Calculated properties

According to LAK on r2SCAN geometries, an O atom (bonded to 2 Ga and 2 Zn; 3.87 Å from the defect) at interstitial H (charge +1; as a hydroxyl; nearest metals Zn at 2.4 Å, Ga at 2.4 Å, Zn at 2.4 Å, Ga at 2.6 Å and Zn at 3.0 Å) in amorphous Ga-Zn-O with Ga:Zn = 1:1 (remark: such values missed their lab check; a learned potential made the glass) has a NQCC C_Q for ¹⁷O of -2.32 MHz.

According to HSE06 on r2SCAN geometries, an O atom (bonded to 2 In and 1 Ga; 3.13 Å from the defect) at an O vacancy (charge +2; the missing O was bonded to 3 Ga; nearest metals Ga at 2.2 Å, Ga at 2.5 Å, Ga at 2.6 Å, Ga at 2.8 Å and Ga at 3.1 Å) in amorphous In-Ga-O with In:Ga = 2:1 (remark: such values missed their lab check; a learned potential made the glass; the structure isn't a minimum in HSE06) has a NQCC C_Q for ¹⁷O of 3.56 MHz.

According to DFT-r2SCAN, an O atom (bonded to 1 In and 2 Ga; 2.53 Å from the defect) at an O vacancy holding one H (charge -1; as H on metal; the missing O was bonded to 1 In and 2 Ga; nearest metals Ga at 1.9 Å, Ga at 1.9 Å, Zn at 3.0 Å, Ga at 3.1 Å and Ga at 3.2 Å) in amorphous phase of In-Ga-Zn-O with 1:2:1 cation stoichiometry (remark: such values missed their lab check; a learned potential made the glass; it may ionize in a larger cell; metals trap two of the electrons, and in HSE06 such forms are almost never as stable as charge +1; includes a lasting rearrangement of the glass) has a NQCC C_Q for ¹⁷O of 5.07 MHz and a η$_{Q}$ of 0.32.

At the HSE06 on r2SCAN geometries level, an O atom (bonded to 3 Ga; 3.00 Å from the defect) at an O vacancy (charge 0; the missing O was bonded to 3 Ga; nearest metals Ga at 1.4 Å, Ga at 1.7 Å, Ga at 2.3 Å, Ga at 3.3 Å and Ga at 3.4 Å) in amorphous form of Ga$_{2}$O$_{3}$ (remark: such values missed their lab check; a learned potential made the glass; includes a lasting rearrangement of the glass) shows a NQCC C_Q for ¹⁷O of 5.23 MHz.

According to DFT-r2SCAN, an O atom (bonded to 3 In and 1 Ga; 3.88 Å from the defect) at an O vacancy (charge +2; the missing O was bonded to 3 In and 1 Ga; nearest metals In at 2.0 Å, In at 2.0 Å, Ga at 2.2 Å, In at 2.6 Å and Ga at 3.7 Å) in amorphous In-Ga-O with In:Ga = 3:1 (remark: such values missed their lab check; a learned potential made the glass) has a NQCC C_Q for ¹⁷O of -1.60 MHz and a η$_{Q}$ of 0.67.

At the DFT-r2SCAN level, an O atom (bonded to 1 In and 2 Ga; 3.03 Å from the defect) at an O vacancy holding one H (charge -1; as H on metal; the missing O was bonded to 1 In and 2 Ga; nearest metals Ga at 1.8 Å, In at 2.1 Å, Ga at 2.1 Å, Ga at 3.4 Å and Ga at 3.6 Å) in amorphous In-Ga-O with In:Ga = 1:5 (remark: such values missed their lab check; a learned potential made the glass; metals trap two of the electrons, and in HSE06 such forms are almost never as stable as charge +1) shows a NQCC C_Q for ¹⁷O of 4.41 MHz and a η$_{Q}$ of 0.84.

At the DFT-r2SCAN level, an O atom (bonded to 3 Ga; 3.90 Å from the defect) at an O vacancy holding one H (charge -1; as H on metal; the missing O was bonded to 3 Ga; nearest metals Ga at 1.6 Å, Ga at 2.1 Å, Ga at 2.9 Å, In at 3.1 Å and In at 3.4 Å) in amorphous In-Ga oxide (In:Ga = 1:2) (remark: such values missed their lab check; a learned potential made the glass; metals trap two of the electrons, and in HSE06 such forms are almost never as stable as charge +1; includes a lasting rearrangement of the glass) shows a NQCC C_Q for ¹⁷O of 5.49 MHz and a η$_{Q}$ of 0.59.

According to HSE06 on r2SCAN geometries, an O atom (bonded to 3 In and 1 Zn; 3.76 Å from the defect) at an O vacancy holding two H (charge 0; as two H on metals; the missing O was bonded to 3 In; nearest metals In at 1.8 Å, In at 2.3 Å, In at 2.4 Å, In at 3.1 Å and In at 3.3 Å) in amorphous In-Zn-O with In:Zn = 5:1 (remark: such values missed their lab check; a learned potential made the glass) has a NQCC C_Q for ¹⁷O of -4.22 MHz.

At the LAK on r2SCAN geometries level, an O atom (bonded to 1 In, 1 Ga and 2 Zn at 1.84 to 2.11 Å) in amorphous In-Ga-Zn oxide (In:Ga:Zn = 5:1:6) (defect-free, quenched sample 5) (remark: such values missed their lab check; a learned potential made the glass) shows a NQCC C_Q for ¹⁷O of 2.37 MHz.

At the LAK on r2SCAN geometries level, an O atom (bonded to 2 In and 1 Ga at 1.81 to 2.18 Å) in amorphous In-Ga-Zn oxide (In:Ga:Zn = 2:3:1) (defect-free, quenched sample 7) (remark: such values missed their lab check; a learned potential made the glass) shows a NQCC C_Q for ¹⁷O of 4.20 MHz.

According to HSE06 on r2SCAN geometries, an O atom (bonded to 4 Zn; 2.56 Å from the defect) at interstitial H (charge -1; as H on metal; nearest metals Zn at 1.6 Å, In at 2.2 Å, Zn at 2.4 Å, Zn at 3.1 Å and In at 3.3 Å) in amorphous In-Zn-O with In:Zn = 1:2 (remark: such values missed their lab check; a learned potential made the glass; usually not the lowest form at this charge) has a NQCC C_Q for ¹⁷O of -2.07 MHz.

At the HSE06 on r2SCAN geometries level, an O atom (bonded to 2 Ga and 2 Zn; 2.81 Å from the defect) at an O vacancy (charge 0; the missing O was bonded to 3 Ga; nearest metals Ga at 1.5 Å, Ga at 1.6 Å, Ga at 2.3 Å, Ga at 3.4 Å and Ga at 3.4 Å) in amorphous Ga-Zn-O with Ga:Zn = 5:1 (remark: such values missed their lab check; a learned potential made the glass; the sign means little, as η is near 1) shows a NQCC C_Q for ¹⁷O of -1.89 MHz.

According to LAK on r2SCAN geometries, an O atom (bonded to 1 Ga and 2 Zn; 3.54 Å from the defect) at an O vacancy holding one H (charge -1; as H on metal; the missing O was bonded to 2 Ga and 2 Zn; nearest metals Zn at 1.8 Å, Zn at 2.2 Å, Ga at 2.7 Å, Ga at 3.1 Å and Ga at 3.4 Å) in amorphous phase of In-Ga-Zn-O with 1:3:6 cation stoichiometry (remark: such values missed their lab check; a learned potential made the glass; it may ionize in a larger cell; metals trap two of the electrons, and in HSE06 such forms are almost never as stable as charge +1; the sign means little, as η is near 1) has a NQCC C_Q for ¹⁷O of 4.04 MHz.

According to HSE06 on r2SCAN geometries, an O atom (neighbours Ga at 1.85 Å (which has 4 O), In at 2.03 Å (4 O), In at 2.18 Å (5 O); 2.21 Å from the defect) at an O vacancy (charge +2; the missing O was bonded to 3 In and 1 Ga; nearest metals In at 2.2 Å, In at 2.3 Å, In at 2.5 Å, Ga at 2.6 Å and Ga at 3.1 Å) in amorphous In-Ga-Zn oxide (In:Ga:Zn = 2:1:3) (remark: such values missed their lab check; a learned potential made the glass) has a NQCC C_Q for ¹⁷O of 6.43 MHz and a η$_{Q}$ of 0.38.

At the HSE06 on r2SCAN geometries level, an O atom (bonded to 1 In, 1 Ga and 2 Zn; 3.82 Å from the defect) at interstitial H (charge +1; as a hydroxyl; nearest metals Ga at 2.4 Å, Zn at 2.5 Å, Ga at 3.2 Å, Ga at 3.3 Å and In at 3.4 Å) in amorphous InGaZnO$_{4}$ cooled from the melt at 270 K/ps (remark: such values missed their lab check; a learned potential made the glass) shows a NQCC C_Q for ¹⁷O of 2.61 MHz.

According to LAK on r2SCAN geometries, an O atom (bonded to 3 In and 1 Zn; 3.86 Å from the defect) at an O vacancy with one H 3.5 Å away (charge -1; as H on metal; the missing O was bonded to 1 In and 3 Zn; the metals nearest to the vacant site are In at 1.6 Å, Zn at 1.9 Å, Zn at 2.6 Å, Zn at 2.6 Å and Zn at 3.0 Å) in amorphous In-Zn oxide (In:Zn = 1:5) (remark: such values missed their lab check; a learned potential made the glass; metals trap two of the electrons, and in HSE06 such forms are almost never as stable as charge +1; includes a lasting rearrangement of the glass) has a NQCC C_Q for ¹⁷O of 1.87 MHz.

At the DFT-r2SCAN level, an O atom (bonded to 2 In, 1 Ga and 1 Zn; 3.18 Å from the defect) at interstitial H (charge -1; as H on metal; nearest metals Zn at 1.7 Å, Ga at 2.0 Å, Zn at 2.0 Å, Ga at 3.1 Å and Zn at 3.2 Å) in amorphous phase of In-Ga-Zn-O with 2:1:2 cation stoichiometry (remark: such values missed their lab check; a learned potential made the glass; usually not the lowest form at this charge) shows a NQCC C_Q for ¹⁷O of 3.61 MHz and a η$_{Q}$ of 0.59.

At the LAK on r2SCAN geometries level, an O atom (bonded to 4 In; 3.58 Å from the defect) at interstitial H (charge -1; as a hydroxyl; nearest metals In at 2.5 Å, In at 2.6 Å, Ga at 2.6 Å, In at 2.6 Å and In at 2.8 Å) in amorphous phase of In-Ga-Zn-O with 3:2:1 cation stoichiometry (remark: such values missed their lab check; a learned potential made the glass; it may ionize in a larger cell; metals trap two of the electrons, and in HSE06 such forms are almost never as stable as charge +1) shows a NQCC C_Q for ¹⁷O of -2.61 MHz.

At the LAK on r2SCAN geometries level, an O atom (bonded to 4 In; 3.13 Å from the defect) at an O vacancy holding two H (charge +2; as one H on metal and a hydroxyl; the missing O was bonded to 4 In; nearest metals In at 1.9 Å, In at 2.4 Å, In at 2.5 Å, In at 2.9 Å and Zn at 3.5 Å) in amorphous In-Zn oxide (In:Zn = 2:1) (remark: such values missed their lab check; a learned potential made the glass; the sign means little, as η is near 1) shows a NQCC C_Q for ¹⁷O of 2.30 MHz.

According to r2SCAN with semicore states, an O atom (bonded to 1 Ga and 3 Zn at 1.87 to 2.14 Å) in amorphous Ga-Zn-O with Ga:Zn = 1:2 (defect-free, quenched sample 5) (remark: such values missed their lab check; a learned potential made the glass) has a NQCC C_Q for ¹⁷O of 2.34 MHz.

According to LAK on r2SCAN geometries, an O atom (bonded to 2 Ga and 1 Zn; 2.93 Å from the defect) at an O vacancy (charge 0; the missing O was bonded to 3 Ga; nearest metals Ga at 1.4 Å, Ga at 1.9 Å, Ga at 2.7 Å, Zn at 3.2 Å and Ga at 3.5 Å) in amorphous Ga-Zn-O with Ga:Zn = 2:1 (remark: such values missed their lab check; a learned potential made the glass) has a NQCC C_Q for ¹⁷O of 4.37 MHz.

According to LAK on r2SCAN geometries, an O atom (bonded to 2 In, 1 Ga and 1 Zn at 1.80 to 2.23 Å) in amorphous In-Ga-Zn oxide (In:Ga:Zn = 3:1:1) (defect-free, quenched sample 7) (remark: such values missed their lab check; a learned potential made the glass) has a NQCC C_Q for ¹⁷O of -3.36 MHz.

At the HSE06 on r2SCAN geometries level, an O atom (bonded to 1 In, 2 Ga and 1 Zn; 2.43 Å from the defect) at an O vacancy holding two H (charge 0; as two H on metals; the missing O was bonded to 1 In, 1 Ga and 1 Zn; nearest metals Ga at 1.7 Å, Zn at 2.1 Å, In at 2.3 Å, Ga at 3.3 Å and Ga at 3.7 Å) in amorphous phase of In-Ga-Zn-O with 1:4:1 cation stoichiometry (remark: such values missed their lab check; a learned potential made the glass) shows a NQCC C_Q for ¹⁷O of 3.85 MHz.

According to r2SCAN with semicore states, an O atom (bonded to 4 In at 2.09 to 2.53 Å) in amorphous In-Ga-Zn oxide (In:Ga:Zn = 10:1:1) (defect-free, quenched sample 5) (remark: such values missed their lab check; a learned potential made the glass) has a NQCC C_Q for ¹⁷O of 2.80 MHz.

At the LAK on r2SCAN geometries level, an O atom (bonded to 1 Ga and 3 Zn at 1.94 to 2.14 Å) in amorphous Ga-Zn oxide (Ga:Zn = 1:5) (defect-free, quenched sample 6) (remark: such values missed their lab check; a learned potential made the glass) shows a NQCC C_Q for ¹⁷O of 2.09 MHz.